| Formula | Space group | System | Method | Remark | Result |
|---|---|---|---|---|---|
| tetragonal V<sub>7</sub>Ni | I4/mmm | - | r2SCAN meta-GGA | - | reflectance at 589 nm 64.96 %; refractive index at 589 nm 2.637; extinction coefficient at 589 nm 4.108; refractive index at 193 nm 0.709; extinction coefficient at 193 nm 2.359 |
| tetragonal Sc<sub>2</sub>MnAgC | P4/mmm | +0.75% shear strain between [001] and [110] | GGA-PBEsol | - | reflectance at 589 nm 38.44 %; refractive index at 589 nm 2.360; extinction coefficient at 589 nm 2.011; refractive index at 193 nm 1.472; extinction coefficient at 193 nm 1.881 |
| Mo2C | Pnma | - | optB86b-vdW | - | reflectance at 589 nm 56.41 %; refractive index at 589 nm 3.814; extinction coefficient at 589 nm 3.439; refractive index at 193 nm 1.863; extinction coefficient at 193 nm 2.519 |
| L10 NbIr | - | +2% uniaxial strain along [001] | GGA-PBEsol | - | reflectance at 589 nm 56.59 %; refractive index at 193 nm 1.136; extinction coefficient at 193 nm 2.567 |
| monoclinic Lu<sub>2</sub>Hf<sub>2</sub>O<sub>7</sub> (lutetium hafnate) | C2/m | - | HSE06+BSE | - | reflectance at 589 nm 9.553 %; refractive index at 589 nm 1.895 |
| Pd12AuGe3 | P4/mmm | - | GGA-PBEsol | - | reflectance at 589 nm 64.62 %; refractive index at 589 nm 3.193; extinction coefficient at 589 nm 4.303; refractive index at 193 nm 1.331; extinction coefficient at 193 nm 1.710 |
| rhombohedral Hf<sub>2</sub>ZrN<sub>2</sub> | R3m | at 2.5 GPa | r2SCAN-L | - | reflectance at 589 nm 50.44 %; refractive index at 589 nm 2.773; extinction coefficient at 589 nm 2.854; refractive index at 193 nm 2.297; extinction coefficient at 193 nm 1.963 |
| MgPd3Cu2 | P-3m1 | +4.5% biaxial strain in the (10-10) plane | r2SCAN meta-GGA | - | reflectance at 589 nm 59.55 %; refractive index at 589 nm 2.340; extinction coefficient at 589 nm 3.462; extinction coefficient at 193 nm 1.379 |
| rhombohedral CaSbO<sub>3</sub> | R-3 | +3% shear strain between [11-20] and [0001] | HSE06 hybrid DFT | - | reflectance at 589 nm 14.54 %; refractive index at 589 nm 2.233; extinction coefficient at 589 nm 0.000; refractive index at 193 nm 2.314; extinction coefficient at 193 nm 0.737 |
| orthorhombic SnC<sub>6</sub>Si | Amm2 | - | rSCAN | doubtful: the k-mesh, or the interpolation on it, may be too coarse | reflectance at 589 nm 13.62 %; refractive index at 589 nm 1.580; extinction coefficient at 589 nm 0.812 |
| TiMn4Al | F-43m | -3% biaxial strain in the (111) plane | r2SCAN meta-GGA | - | reflectance at 589 nm 68.02 %; refractive index at 589 nm 3.555; extinction coefficient at 589 nm 4.871; refractive index at 193 nm 0.964; extinction coefficient at 193 nm 2.598 |
| hexagonal VNiGe | P-6m2 | +1.5% shear strain between [0001] and [1-100] | r2SCAN meta-GGA | - | reflectance at 589 nm 47.43 %; refractive index at 589 nm 3.554; extinction coefficient at 589 nm 2.511; refractive index at 193 nm 1.873; extinction coefficient at 193 nm 2.150 |